Computed values

Within ωB97M-V/SMD//B3LYP-D4, the aqueous reaction C2H12O4Si4 (SMILES C[Si]1(C)O[SiH2]O[SiH2]O[SiH2]O1) + HF → SiF(CH3)2(OSiH2OSiH2OSiH2OH) (1 M undissociated species in pure water, implicit solvent only) (remark: checked against only a few measurements; the continuum hydrates HF too weakly) is found to have a free-energy change ΔG from reactants to products at 25 °C of -7.5 kJ mol⁻¹ and an electronic reaction energy ΔE of -43.8 kJ mol⁻¹.

the reaction NH2OH + SiH2(GeH3)2 → SiH(GeH3)2(ONH2) + H2 in aqueous solution (1 M undissociated species in pure water, implicit solvent only) was studied in LC-ωPBE-D3(BJ)/SMD//B3LYP-D4 (remark: checked against only a few measurements), where its free-energy change ΔG from reactants to products at 25 °C equals -31.6 kJ mol⁻¹.

Within ωB97M-V/SMD//B3LYP-D4, the solution-phase reaction H2O + Sc(OH)2(NHScCl2(H2O))(H2O) → Sc(OH)2(NH2)(H2O) + ScCl2(OH)(H2O) (H2O solvent) (1 M undissociated species in pure water, implicit solvent only) (remark: checked against only a few measurements) is found to have a free-energy change ΔG from reactants to products at 25 °C of -47.9 kJ mol⁻¹ and an electronic reaction energy ΔE of -17.2 kJ mol⁻¹.

the conversion of H2O2 + TiF3(OSi(OH)3) to TiF3(OOH) + Si(OH)4 in water (1 M undissociated species in pure water, implicit solvent only) was studied in ωB97M-V/C-PCM//B3LYP-D4 (remark: checked against only a few measurements), where its free-energy change ΔG from reactants to products at 25 °C equals 1.3 kJ mol⁻¹.

Within LC-ωPBE-D3(BJ)/SMD//B3LYP-D4, the aqueous reaction HF + H16GeO2Si9 (SMILES [OH][Ge]1([OH])[SiH]2[SiH2][SiH]3[SiH2][SiH]([SiH2]2)[SiH2][SiH]1[SiH2]3) → H17FGeO2Si9 (SMILES [OH][Ge]([OH])([F])[SiH]1[SiH2][SiH]2[SiH2][SiH2][SiH2][SiH]([SiH2]2)[SiH2]1) (1 M undissociated species in pure water, implicit solvent only) (remark: checked against only a few measurements; the continuum hydrates HF too weakly) is found to have a free-energy change ΔG from reactants to products at 25 °C of -22.3 kJ mol⁻¹.

the reaction CH3C(O)OOH + Si(OH)3(SiH2F) → CH3COOH + Si(OH)3(OSiH2F) in aqueous solution (1 M undissociated species in pure water, implicit solvent only) was studied in LC-ωPBE-D3(BJ)/SMD//B3LYP-D4 (remark: checked against only a few measurements), where its free-energy change ΔG from reactants to products at 25 °C equals -574.2 kJ mol⁻¹.

the aqueous reaction H2O2 + Ge(GeH3)2(OGeH3)2 → H2O + Ge(GeH3)(OGeH3)3 (undissociated molecules at 1 mol/L in pure water, no explicit solvent) was studied in r2SCAN-D4/SMD//B3LYP-D4 (remark: checked against only a few measurements), where its free-energy change ΔG from reactants to products at 25 °C equals -371.4 kJ mol⁻¹.

Within ωB97M-V/SMD//B3LYP-D4, the aqueous reaction H3PO4 + Al(OH)2(NHAlF2(H2O))(H2O) → P(O)(OH)2(OAlF2(H2O)) + Al(OH)2(NH2)(H2O) (undissociated molecules at 1 mol/L in pure water, no explicit solvent) (remark: checked against only a few measurements) is found to have a free-energy change ΔG from reactants to products at 25 °C of -62.8 kJ mol⁻¹ and an electronic reaction energy ΔE of -64.0 kJ mol⁻¹.

Within r2SCAN-D4/SMD//B3LYP-D4, the reaction Cl2 + SiH(SiH3)3 → HCl + SiCl(SiH3)3 in aqueous solution (1 M undissociated species in pure water, implicit solvent only) (remark: checked against only a few measurements) is found to have a free-energy change ΔG from reactants to products at 25 °C of -267.5 kJ mol⁻¹.

the solution-phase reaction H2O + Al(OH)2(NHAlF(OH)(H2O))(H2O) → Al(OH)2(NH2)(H2O) + AlF(OH)2(H2O) (H2O solvent) (1 M undissociated species in pure water, implicit solvent only) was studied in PBE0-D3(BJ)/SMD//B3LYP-D4 (remark: checked against only a few measurements), where its free-energy change ΔG from reactants to products at 25 °C equals -24.3 kJ mol⁻¹.

Within PBE0-D3(BJ)/SMD//B3LYP-D4, the reaction H2O2 + GeH(OH)(SiH3)2 → H2O + GeH(OOH)(SiH3)2 in aqueous solution (1 M undissociated species in pure water, implicit solvent only) (remark: checked against only a few measurements) is found to have a free-energy change ΔG from reactants to products at 25 °C of 6.4 kJ mol⁻¹.

the reaction H2O + Ge(OH)3(NHGeF3) → Ge(OH)3(NH2) + GeF3(OH) in aqueous solution (1 M undissociated species in pure water, implicit solvent only) was studied in r2SCAN-D4/SMD//B3LYP-D4 (remark: checked against only a few measurements), where its free-energy change ΔG from reactants to products at 25 °C equals -9.8 kJ mol⁻¹.

the solution-phase reaction HCl + Ga(OH)2(NHGaF2(H2O))(H2O) → Ga(OH)2(NH2)(H2O) + GaF2Cl(H2O) (H2O solvent) (1 M undissociated species in pure water, implicit solvent only) was studied in ωB97M-V/C-PCM//B3LYP-D4 (remark: checked against only a few measurements), where its free-energy change ΔG from reactants to products at 25 °C equals -51.7 kJ mol⁻¹.

the aqueous reaction H2O2 + H16GeOSi9 (SMILES O[Si]12[SiH2][SiH]3[SiH2][SiH]([SiH2][SiH]([SiH2]3)[GeH2]1)[SiH2]2) → H2O + H16GeO2Si9 (SMILES O[Si]12[O][GeH2][SiH]3[SiH2][SiH]([SiH2][SiH]([SiH2]3)[SiH2]1)[SiH2]2) (undissociated molecules at 1 mol/L in pure water, no explicit solvent) was studied in ωB97M-V/C-PCM//B3LYP-D4 (remark: checked against only a few measurements), where its free-energy change ΔG from reactants to products at 25 °C equals -424.8 kJ mol⁻¹.

Within LC-ωPBE-D3(BJ)/SMD//B3LYP-D4, the reaction Si(OH)(CH3)(OSiH3)2 + NH2OH → CH4 + Si(OH)(ONH2)(OSiH3)2 in aqueous solution (1 M undissociated species in pure water, implicit solvent only) (remark: checked against only a few measurements) is found to have a free-energy change ΔG from reactants to products at 25 °C of -77.2 kJ mol⁻¹.

the reaction H2O + Zr(OH)3(OSiF3) → SiF3(OH) + Zr(OH)4 in aqueous solution (1 M undissociated species in pure water, implicit solvent only) was studied in ωB97M-V/C-PCM//B3LYP-D4 (remark: checked against only a few measurements), where its free-energy change ΔG from reactants to products at 25 °C equals 22.2 kJ mol⁻¹.

Within DLPNO-CCSD(T)/CBS//B3LYP-D4 plus ωB97M-V/SMD solvation, the aqueous reaction HF + SiF3(OHf(OH)3) → SiF4 + Hf(OH)4 (undissociated molecules at 1 mol/L in pure water, no explicit solvent) (remark: checked against only a few measurements; the continuum hydrates HF too weakly) is found to have a free-energy change ΔG from reactants to products at 25 °C of 15.3 kJ mol⁻¹.

the aqueous reaction Si(CH3)2(OSiH3)(CH=CH2) + H3PO4 → Si(CH3)2(CH=CH2)(OP(O)(OH)2) + SiH3(OH) (1 M undissociated species in pure water, implicit solvent only) was studied in LC-ωPBE-D3(BJ)/SMD//B3LYP-D4 (remark: checked against only a few measurements), where its free-energy change ΔG from reactants to products at 25 °C equals -1.5 kJ mol⁻¹.

the reaction S(O)2(OH)(OOH) + Si(GeH3)4 → H2SO4 + Si(GeH3)3(OGeH3) in aqueous solution (1 M undissociated species in pure water, implicit solvent only) was studied in r2SCAN-D4/SMD//B3LYP-D4 (remark: checked against only a few measurements), where its free-energy change ΔG from reactants to products at 25 °C equals -403.7 kJ mol⁻¹.

Within ωB97M-V/C-PCM//B3LYP-D4, the reaction H2O2(aq) + Si(OH)3(Si(GeH3)2(SiH3))(aq) → H2O(aq) + Si(OH)3(OSi(GeH3)2(SiH3))(aq) (1 M undissociated species in pure water, implicit solvent only) (remark: checked against only a few measurements) is found to have a free-energy change ΔG from reactants to products at 25 °C of -510.7 kJ mol⁻¹.

Within ωB97M-V/SMD//B3LYP-D4, the conversion of H2O + SiF3(OGa(OH)2(H2O)) to SiF3(OH) + Ga(OH)3(H2O) in water (1 M undissociated species in pure water, implicit solvent only) (remark: checked against only a few measurements) is found to have a free-energy change ΔG from reactants to products at 25 °C of 21.0 kJ mol⁻¹ and an electronic reaction energy ΔE of 43.9 kJ mol⁻¹.

the reaction HCl + Si(OH)3(OGeF3) → Si(OH)4 + GeF3Cl in aqueous solution (1 M undissociated species in pure water, implicit solvent only) was studied in LC-ωPBE-D3(BJ)/SMD//B3LYP-D4 (remark: checked against only a few measurements), where its free-energy change ΔG from reactants to products at 25 °C equals -16.8 kJ mol⁻¹.

Within r2SCAN-D4/SMD//B3LYP-D4, the reaction HOCl + SiH2(GeH3)2 → HCl + SiH(OH)(GeH3)2 in aqueous solution (1 M undissociated species in pure water, implicit solvent only) (remark: checked against only a few measurements) is found to have a free-energy change ΔG from reactants to products at 25 °C of -316.5 kJ mol⁻¹.

Within ωB97M-V/C-PCM//B3LYP-D4, the reaction H2O + Si(OH)3(CH2SiF3) → Si(OH)3(CH3) + SiF3(OH) in aqueous solution (1 M undissociated species in pure water, implicit solvent only) (remark: checked against only a few measurements) is found to have a free-energy change ΔG from reactants to products at 25 °C of -90.2 kJ mol⁻¹.